Calculated properties

Within r2SCAN, BaAuSn (Pnma) is found to have a net magnetic moment μ of 0.00 μ_B/atom.

ThCr2Si2-type PrCo2P2 was studied in r2SCAN, where its volume per atom equals 15.4 Å³/atom.

Within our DFT code (r2SCAN), Al-doped 4H-SiC (N_Al = 10^20 cm⁻³, T_growth = 2200 °C, anion share = 1) is found to have a log₁₀(p/cm⁻³) of 19.40, a log₁₀ of the concentration of compensating charges in cm⁻³ of 15.15 and a supersaturation in energy terms of -0.687 eV.

the HO-Si-CH2-Si-CN dimer configuration (strain ε = −1%) was studied in VASP (PBE, half hole), where its N 1s XPS peak shift equals -0.69 eV and its left-atom Si 2p BE shift equals 0.80 eV.

NaRu6P4 (P-6m2) was studied in r2SCAN, where its net magnetic moment μ equals 0.00 μ_B/atom.

Within r2SCAN, thallium molybdate (No. 5) is found to have a formation enthalpy of -1.68 eV/atom.

PbHfF8 (No. 12) was studied in r2SCAN+rVV10, where its calculated smallest direct gap equals 2.87 eV.

A (01-18)-oriented surface of Pd2ZrAl (No. 166) was studied in r2SCAN, where its WF equals 4.02 eV.

The (112) surface of AcCuSi (I41md) was studied in RPBE (remark: on the Cu side of (112), nearest to Cu and Si), where its RPBE activation energy for N2 dissociation from the gas phase equals 0.99 eV.

Within r2SCAN+rVV10, KLuSnO4 (No. 59) is found to have a net magnetic moment μ of 0.00 μ_B/atom.

A (10-10)-oriented surface of hexagonal antiperovskite LiBa3N was studied in PBE, where its γ_surf equals 0.24 J/m^2.

Within HSE06, ZnZrSb2O8 (No. 3) is found to have a calculated smallest direct gap of 4.28 eV.

GaZrTe (No. 139) was studied in r2SCAN+rVV10, where its density equals 7.45 g/cm³, its ΔE vs. competing phases equals 40 meV atom⁻¹, its E_coh equals 4.66 eV/atom and its Fermi-level density of states equals 0.31 per eV per atom.

Within r2SCAN, a neutral vacancy on the silicon sublattice in NaSiBO4 (No. 82) (Si-rich regime) is found to have an energy of formation of 13.67 eV.

Within HSE06, Cu2HfI6 (No. 147) is found to have a calculated smallest direct gap of 2.46 eV.

A (311)-oriented surface of C15 MgCu2 was studied in r2SCAN, where its γ_surf equals 1.41 J/m^2.